## Pt2GeSiSe2 (R3)
r2SCAN+rVV10 results
hole effective mass in the heaviest direction: 0.39 m_e
separation ΔE between the top valence band and the next lower band at the hole band edge: 0.64 eV
smallest vertical gap to the next band up among states near the conduction band edge: 0.11 eV
smallest energy separation to the next band among states near the valence band maximum: 0.28 eV
abs(Ec↑ − Ec↓): 0.00 eV
depth of the highest opposite-spin valence state below the valence band maximum: 0.00 eV

## thallium hexachlorostannate (Tl2SnCl6) (Fm-3m)
r2SCAN+rVV10 results
hole effective mass in the heaviest direction: 1.53 m_e
separation ΔE between the top valence band and the next lower band at the hole band edge: 0.02 eV
smallest vertical gap to the next band up among states near the conduction band edge: 4.01 eV
smallest energy separation to the next band among states near the valence band maximum: 0.00 eV
average effective mass of the heavier carrier: 1.53 m_e
heavier-to-lighter carrier mean effective mass ratio: 3.39

## SeSBr2 (Cc)
r2SCAN+rVV10 results
hole effective mass in the heaviest direction: 14.19 m_e
separation ΔE between the top valence band and the next lower band at the hole band edge: 0.39 eV
smallest vertical gap to the next band up among states near the conduction band edge: 0.00 eV
smallest energy separation to the next band among states near the valence band maximum: 0.15 eV
average effective mass of the heavier carrier: 2.31 m_e
heavier-to-lighter carrier mean effective mass ratio: 2.06

## demicheleite-(Br) (bismuth sulfobromide) (Pnma)
r2SCAN results
hole effective mass in the heaviest direction: 2.41 m_e
separation ΔE between the top valence band and the next lower band at the hole band edge: 0.33 eV
smallest vertical gap to the next band up among states near the conduction band edge: 0.00 eV
smallest energy separation to the next band among states near the valence band maximum: 0.00 eV
r2SCAN limited electron DOS effective mass: 1.37 m_e